First-principles data

Within DFT (PBEsol), IrNb₈ in No. 139 is found to have a bulk modulus of 206 GPa. HfZr2S2Se2Te2 in Cm (+1.2% biaxial strain in the (001) plane) was studied in HSE06+D3(BJ), where its density of states within about 0.2 eV of the Fermi level equals 0.030 states/eV per atom. Within r2SCAN meta-GGA, RuW₂Mo₃ in No. 123 is found to have an energy of formation of 0.12 eV per atom. Within PET-OMAD-S (machine-learned potential), RhYTe in No. 216 is found to have a shear modulus (Hill average) of 46.28 GPa, a Young's modulus (Hill average) of 121.5 GPa, an elastic constant C11 of 169.9 GPa, an elastic constant C12 of 76.59 GPa, an elastic constant C44 of 46.05 GPa and a Poisson's ratio (Hill average) of 0.312. Ga₅As₄Sb in No. 44 was studied in DFT-LDA, where its volume equals 23.2 Å³ per atom. Within r2SCAN+rVV10, NiHfSrAs₂ in No. 119 is found to have an energy of formation of -0.99 eV per atom. Within PET-OMat-S (machine-learned potential), MgCd₄S₅ in No. 160 is found to have a volume of 25.5 Å³ per atom. Within DFT (PBEsol), Cu₂RuV in No. 123 is found to have a density of states within about 0.2 eV of the Fermi level of 0.771 states/eV per atom, a mean Fermi velocity of 2.925 10⁵ m/s, a shear modulus (Hill average) of 75.93 GPa, a Young's modulus (Hill average) of 204.5 GPa, an elastic constant C11 of 289.0 GPa and an elastic constant C12 of 235.8 GPa. Al₄GaN₅ in No. 82 was studied in HSE06 hybrid DFT, where its lattice constant a equals 6.942 Å, its lattice constant c equals 4.392 Å, its density equals 3.886 g/cm³, its mean distance to the nearest neighbour equals 1.894 Å and its mean distance from Al to its 4 nearest neighbours equals 1.889 Å. Within PET-OMat-S (machine-learned potential), NiCoZrSi₂ in No. 119 (ε_[001] = -2%, uniaxial) is found to have a lowest optical phonon at the zone centre (negative if imaginary) of 158.6 cm⁻¹. Within MACE-MPA-0 (machine-learned potential), AgPd₂As in No. 225 (remark: without LO-TO splitting) is found to have a top optical phonon of 148 cm⁻¹. SnPd₂CuAu₂ in No. 160 was studied in SOGGA (remark: doubtful: it includes the strain energy of another functional's geometry), where its energy of formation equals -0.11 eV per atom. Within PET-MAD-S 1.6 (machine-learned potential), InZnTi₄N₂ in No. 187 (ε_[11̄00] = -2%, uniaxial) (remark: without LO-TO splitting) is found to have a top optical phonon of 605 cm⁻¹. Within r2SCAN meta-GGA, MAX-phase GaSc₂C is found to have a density of 4.131 g/cm³, a mean distance to the nearest neighbour of 2.474 Å, a lattice constant a of 3.296 Å, a lattice constant c of 14.67 Å and a mean distance from the Sc site to its 3 nearest neighbours of 2.270 Å. Within DFT-LDA, Nb4Pt in I4/m (remark: doubtful: it includes the strain energy of another functional's geometry) is found to have an energy of formation of -0.25 eV per atom. Ca₄Se₂BrCl₃ in No. 8 was studied in PET-OMAD-S+D3(BJ) (machine-learned potential), where its lowest optical phonon at the zone centre (negative if imaginary) equals 72.79 cm⁻¹.